We ran HSE06 (partly with r2SCAN force constants) + T-matrix on Sb on the Al site (Sb(Al)) in cubic aluminium phosphide (neutral charge state) (remark: not checked against measurements; from a small supercell, whose images affect the defect strongly; rough, as an atom is too loosely held to be harmonic; the force constants are rough) and found that its frequency of the lowest phonon-scattering resonance, sharp or broad, determined from scattering phase shifts is 1.3 THz.
We ran RPBE-D3//r2SCAN+rVV10 on EtSH adsorbed on 4H-SiC(000-1), with one H on each top C atom (molecularly adsorbed at 1.02 per nm²) (remark: not checked against measurements) and found that its adsorption energy (negative if bound) is -0.37 eV.
When the etch step (*N)3Si(NH2) + HF(g) + HF(g) → (*N)2SiF(NH2) + *NH + HF(g) (HF breaking the Si-N back bond, with a second HF as the proton's relay) on amorphous Si3N4 with 4.3 NH2 and 4.3 NH per nm² (at a site where one Si atom starts bonded to N at 1.73, N at 1.73, N at 1.79, N at 1.79 Å, 1.16 nm² cell) is calculated with r2SCAN+rVV10 (remark: not checked against measurements; a proton is already shared or passed in the adsorbed state; one patch of a glass that a learned potential made; one site of one small amorphous model; the surface is metastable, as it has a lower form), the E_coads of both molecules before reaction (negative if bound) is -1.90 eV.
We ran r²SCAN on an O atom (bonded to 1 In, 2 Ga and 1 Zn; 2.85 Å from the defect) at an O vacancy holding two H (charge +2; as one H on metal and a hydroxyl; the missing O was bonded to 2 Ga and 1 Zn; nearest metals Ga at 1.8 Å, Ga at 1.9 Å, Zn at 2.6 Å, Zn at 3.2 Å and Ga at 3.4 Å) in amorphous In-Ga-Zn-O (In:Ga:Zn = 1:3:6) (remark: such values missed their lab check; a learned potential made the glass) and found that its nuclear quadrupole coupling constant C_Q of ¹⁷O is -4.30 MHz and its asymmetry ηQ of the quadrupole coupling tensor is 0.87.
When gaseous Ti(CH3O)(CH3)2Cp is calculated with ωB97X-D3(BJ), the permanent electric dipole moment (μ) is 1.93 D.
We ran r2SCAN with half a core hole on an O atom (neighbours Ga at 1.89 Å (which has 4 O), In at 2.11 Å (5 O), Ga at 2.16 Å (5 O), In at 2.21 Å (6 O)) in amorphous In-Ga-Zn-O (In:Ga:Zn = 1:4:1) (defect-free, melt-quenched sample 2, broadened by 1 eV, energy scale aligned to the experimental peak of ZnO) (remark: not checked against measurements; a learned potential made the glass) and found that its O K-edge σ_abs at peak 1 of 3 is 0.97 Mb, its peak absorption cross section at the oxygen K edge (2nd peak out of 3) is 1.09 Mb and its O K-edge XANES peak cross-section (peak 3 of 3) is 0.47 Mb.
We ran r2SCAN+rVV10 on one Ne atom in La2Si2O7 (amorphous) (most stable location in one simulation box, center-to-nearest-atom distance in undisturbed glass: 2.6 Å, shortest contact: Ne···O 2.61 Å) (remark: not checked against measurements; a learned potential made the glass; bonds of the glass change; counted from a lower form of the glass; a structure isn't fully relaxed) and found that its energy of solution from the gas phase (negative if energetically favourable) is -0.01 eV and its zero-point energy correction to the solution energy is 0.02 eV.
When the etch step H(g) → H (on the site's own Si), with none of the surface's bonds parted (the first reaction of H• near the Si-Si chain bond of (*Si)(*SiF)2SiF) on slab of Si(110) whose top-layer atoms are each capped with one F (computational cell spanning 1.25 nm² in the surface plane) is calculated with HSE06-D3(BJ)//r2SCAN+rVV10 (remark: not checked against measurements), the reaction energy from separated reactants to product is -0.50 eV.
When initially bare α-Al2O3(1-102), after replacing 1.6 O per nm² by S (simulation cell with a 1.22 nm² cross-section parallel to the surface) is calculated with r2SCAN+rVV10, the valence-band maximum (VBM) of the upper half-slab on the absolute vacuum scale is -6.18 eV and the lowest unoccupied state in the upper half of the slab, referenced to the vacuum level is -2.19 eV.
We ran DD-PBE0 on HSE06 geometries on Pt in an interstitial position (Pt(i)) in gallium(III) nitride (charge +3, spin 1/2, about C1 symmetry, nucleus: Ga with 4 N at 1.82 to 2.08 Å and 1 Pt at 2.40 Å, 2.4 Å from the atom with the most spin) (remark: this charge is never the stable one) and found that its CQ(⁶⁹Ga) is -60.1 MHz and its net unpaired spin inside the atomic Voronoi polyhedron is -0.004 electrons.
When a C atom (bonded to 3 H and C; 2.5 Å above the adsorbate-free surface's top heavy atom) of intact adsorbed acetylacetone (enol) on hydroxylated monoclinic HfO2(001), with 7.6 bridging OH per nm² (coverage 0.95 per nm²) is calculated with r2SCAN+rVV10 (remark: at best metastable, as a reacted form is lower), the bonded C–H distance is 1.09 Å and the C-C bond distance is 1.50 Å.
We ran binary-encounter-Bethe (BEB) theory on G0W0 levels//ωB97X-D3(BJ) on gaseous Mo(CO)2(NH3) (name: amminedicarbonylmolybdenum) (remark: not checked against measurements; a ground state's spin is unsure) and found that its total cross section for ionization by electron impact at 8 eV is 0.995 Å², its total cross section for ionization by electron impact at 10 eV is 2.48 Å², its total cross section for ionization by electron impact at 12 eV is 3.73 Å², its total cross section for ionization by electron impact at 15 eV is 5.80 Å², its total cross section for ionization by electron impact at 20 eV is 9.39 Å² and its total cross section for ionization by electron impact at 30 eV is 14.2 Å².
When an In atom (bonded to 6 O; 3.90 Å from the defect) at interstitial H (charge +1; as a hydroxyl; nearest metals In at 2.7 Å, In at 2.7 Å, In at 2.8 Å, Ga at 3.1 Å and In at 3.5 Å) in a-In-Ga-O (cation ratio In:Ga = 3:1) is calculated with r²SCAN (remark: such values missed their lab check, which had only other elements; a learned potential made the glass), the nuclear quadrupole interaction constant C_Q(¹¹⁵In) is -211 MHz and the asymmetry ηQ of the quadrupole coupling tensor is 0.50.
When the vacancy-Sn pair (V(As)–Sn(Ga)) in gallium(III) arsenide (charge +1, spin 1/2, about Cs symmetry, nucleus: As with 4 Ga at 2.44 to 2.50 Å, 2.5 Å from the atom with the most spin) is calculated with DD-PBE0 on HSE06 geometries (remark: this charge is never the stable one), the arsenic-75 quadrupolar coupling constant CQ is 20.1 MHz and the net unpaired spin inside the atomic Voronoi polyhedron is 0.050 electrons.
We ran G0W0@ωB97X-D3(BJ)//ωB97X-D3(BJ) on gaseous Rh(iPr-amd)(CO)2 (name: dicarbonyl(N,N'-diisopropylacetamidinato)rhodium) (remark: not checked against measurements) and found that its EB of occupied level 1 (numbered from the HOMO, degenerate levels grouped) is 7.5 eV, its EB of occupied level 2 (numbered from the HOMO, degenerate levels grouped) is 7.8 eV, its EB of occupied level 3 (numbered from the HOMO, degenerate levels grouped) is 8.6 eV, its EB of occupied level 4 (numbered from the HOMO, degenerate levels grouped) is 9.3 eV, its EB of occupied level 5 (numbered from the HOMO, degenerate levels grouped) is 9.9 eV and its EB of occupied level 6 (numbered from the HOMO, degenerate levels grouped) is 10.1 eV.
When Ga in solid solution in cubic purple gold in Fm-3m, No. 225 (rich limits from the elemental reference phases or the onset of spontaneous vacancy formation, neglecting secondary compound phases) is calculated with PBEsol on r2SCAN geometries (remark: the same calculation in r2SCAN missed its lab check), the activation energy for Al-vacancy-mediated diffusion at equilibrium under Au-rich conditions, referenced to the most stable site is 2.13 eV and the equilibrium activation energy for diffusion by the Al vacancy mechanism, relative to its most stable site (Al-rich limit) is 3.09 eV.
We ran PBEsol on rescaled r2SCAN geometries on a free-standing 1.25 nm thick (101) film of IrSi in Pnma (18 atomic layers, both faces Ir-terminated and cut 0.21 Å above the next Si layer) (remark: functionals differ widely on its moments) and found that its maximum magnetic moment per atomic site is 0.00 Bohr magnetons.
When an In atom (bonded to 4 O; 3.70 Å from the defect) at an O vacancy holding one H (charge -1; as H on metal; the missing O was bonded to 3 In; nearest metals In at 2.1 Å, In at 2.6 Å, In at 2.6 Å, Ga at 2.6 Å and Ga at 3.1 Å) in amorphous In-Ga-Zn-O (In:Ga:Zn = 2:1:3) is calculated with r²SCAN (remark: not checked against measurements; a learned potential made the glass; the structure isn't a minimum in HSE06; it may ionize in a larger cell; metals trap two of the electrons, and in HSE06 such forms are almost never as stable as charge +1; without the cell's charged background, about 0.2 eV higher per unit of positive charge; with the core hole its sign may differ), the initial-state ΔBE(In 1s) vs. the In mean in the defect-free film is 0.05 eV and the defect-induced initial-state shift in the In 1s binding energy of the same atom is -0.01 eV.
We ran r2SCAN-D4//ωB97X-D3(BJ) on the gas-phase oxidative addition IrH(PF3)3 + CH3CH2I → IrH(C2H5)I(PF3)3 (remark: the same calculation in ωB97M-V missed its lab check on transition metals' reaction enthalpies) and found that its ΔH_rxn at 298 K is -137.3 kJ mol⁻¹.
When a W atom (bonded to 6 F, and to Al of the surface) of intact adsorbed WF6 on bare Al(111) (coverage 0.91 per nm²) is calculated with r2SCAN+rVV10 (remark: partly dissociated, with a bond stretched by over 18%; at best metastable, as a reacted form is lower), the min. W-F bond distance is 1.84 Å, the longest W–F bond length is 2.33 Å, the length of the W-Al bond to the substrate is 2.75 Å and the vertical offset Δz from the highest non-H atom of the pre-adsorption surface is 2.6 Å.
When gaseous Pb(OH)2 (name: dihydroxolead) is calculated with binary-encounter-Bethe (BEB) theory on Hartree-Fock orbitals with an ωB97M-V threshold (remark: this method missed its lab check; too low, as an outer core shell is left out), the maximum total EI cross section is 7.34 Å².
When the reaction Hf(acac)2* + F* + Hacac(g) → Hf(acac)3* + HF(g) at a top Hf atom (originally bonded to 6 F) on HfF4 surface with (-111) orientation (simulation cell with a 1.78 nm² cross-section parallel to the surface) is calculated with RPBE//r2SCAN+rVV10 (remark: not checked against measurements; a state may be metastable), the ΔE of ligand uptake is 2.28 eV.
We ran r²SCAN on magnesium at the Σ5 (210)[001] symmetric tilt grain boundary in bcc tungsten (A = 0.90 nm² per solute) (remark: only its sign was checked against measurements) and found that its Rice-Wang change in work of separation per solute atom, solute at its most stable site on either fracture surface (negative if embrittling) is -2.04 eV and its Δ(2γ_int), solute at its most stable site on either fracture surface is -0.36 J/m2.
We ran HSE on Cu on the Al site (Cu(Al)) in cubic ordered Ga0.875Al0.125As in F-43m, No. 216 (chemically ordered alloy) (remark: spin-orbit coupling matters here, and is left out; may be too deep; less sure for a partly filled d or f shell; this method missed its lab check) and found that its (0/1-) defect level above the top of the valence band is 0.19 eV, its (0/1-) defect level below the bottom of the conduction band is 1.30 eV, its (1-/2-) defect level above the top of the valence band is 0.68 eV and its (1-/2-) defect level below the bottom of the conduction band is 0.80 eV.
We ran rev-vdW-DF2//r2SCAN+rVV10 on the reaction O-H* + O-SiH3* → (O)2SiH2* + H2 (later ligand exchange; following O-H* + SiH3(NiPr2) → O-SiH3* + HNiPr2; the grafted Si is bonded to one O of the surface) on (101)-oriented alpha-cristobalite SiO2 with a silanol number of 4.9 OH/nm2 (all single silanols) (calculated in a cell of 1.63 square nanometers) (remark: r2SCAN+rVV10 missed its lab check on barriers) and found that its Ea is 1.60 eV and its reverse energy barrier from the product state before desorption is 2.30 eV.
When the reaction H2O → OH* + H* (dissociative adsorption) on bare Pd(111) surface (cell cross-section 1.05 nm² parallel to the surface) is calculated with rev-vdW-DF2//r2SCAN+rVV10 (remark: not checked against measurements; its electronic state is in doubt), the energy of adsorption before reaction, with negative values for bound states is -0.39 eV, the reaction energy relative to the separated reactants is 0.02 eV and the energy of reaction from isolated reactants to product, at the best site identified is -0.04 eV.
We ran r²SCAN on an O atom (bonded to 1 In and 2 Ga; 3.31 Å from the defect) at interstitial H (charge +1; as a hydroxyl; nearest metals Zn at 2.3 Å, Ga at 2.5 Å, In at 2.6 Å, In at 3.4 Å and In at 3.4 Å) in amorphous In-Ga-Zn-O (In:Ga:Zn = 4:1:1) (remark: such values missed their lab check; a learned potential made the glass; includes a lasting rearrangement of the glass) and found that its nuclear quadrupole coupling constant C_Q of ¹⁷O is 4.24 MHz and its asymmetry ηQ of the quadrupole coupling tensor is 0.77.
When a vacant Ga site holding 3 added H near the interface between amorphous SiO2 and the amorphous InGaZnO4 beneath it (a-InGaZnO4 side of interface 1, d = 2.6 Å) is calculated with HISS (remark: one site in one model; shallow levels aren't counted; the passivant doesn't stay bonded at the defect; includes a wider rearrangement of the stack), the stable charge state at the VBM of amorphous InGaZnO4 is 6 e and the equilibrium defect charge in the n-type limit, EF = EC of amorphous InGaZnO4 is 0.00 e.
When pyridine adsorbed on fluorinated monoclinic ZrO2(001), with 7.5 bridging F per nm² (molecularly adsorbed at 0.93 per nm²) is calculated with rev-vdW-DF2//r2SCAN+rVV10 (remark: not checked against measurements), the adsorption energy (negative if bound) is -1.34 eV.
We ran ωB97M-V/SMD//B3LYP-D4 on the aqueous-phase HF attack that cleaves the Sn–O bond of the Sn-silicate model cluster SnF3-OSi(OH)3 (extra explicit waters: 3, etchant: 1 M, path: new group binds to the metal first) (remark: this method missed its lab check; the metal has fewer neighbors than in many solids, so may react far more easily than its film; the metal may hold too few waters; ωB97M-V's barriers on metals are below measured ones; forms with a further bridge, which can be much lower, were left out) and found that its ΔE‡_elec(gas) contribution to ΔG‡ (25 °C) is -36.1 kJ mol⁻¹, its contribution of implicit solvation to the free energy of activation at 25 °C is 76.6 kJ mol⁻¹, its contribution of the zero-point energy change to the free energy of activation at 25 °C is 6.4 kJ mol⁻¹, its thermal enthalpy contribution to the Gibbs free energy of activation at 25 °C is -2.2 kJ mol⁻¹ and its activation entropy term −TΔS‡ at 25 °C is 6.1 kJ mol⁻¹.
When a surface O atom (bonded to 2 H and Ta; donating an H bond to O; 2.0 Å below the adsorbate-free surface's top heavy atom) beside reacted SiCl4 (split into Cl3Si (on O) and Cl (with no bond to the surface)) on amorphous Ta2O5 with 4.7 OH per nm² (coverage 0.79 per nm²) is calculated with r2SCAN ΔSCF on r2SCAN+rVV10 geometries (remark: its lab check passed, but had no case like this; one small patch, and a learned potential made the glass; the surface is metastable, as it has a lower form; other products may be lower), the O 1s core ionization energy (relative to the vacuum level of the surface with no adsorbate, calibrated using one experimental peak) is 538.89 eV, the O 1s core-level shift with respect to the substrate line is 3.66 eV, the initial-state contribution to the O 1s core-level shift relative to the substrate peak is 1.52 eV and the core-hole screening contribution to the O 1s BE shift relative to the substrate signal is 2.14 eV.
When the reaction Rh(CH2CHCHCH2)(Cp)* → Rh(CH2CHCCH2)(Cp)* + H* on Rh(211) precovered with 7.9 O per nm² (1.78 nm² of surface per periodic cell) is calculated with RPBE//rev-vdW-DF2 (remark: the surface itself rearranges; the layer rearranges into a higher form than its reference, and a lower one may exist), the transition-state energy referenced to the vapor-phase reactant is 1.43 eV and the difference in gas-referenced transition-state energy between the covered and clean surfaces (covered − clean) is 1.51 eV.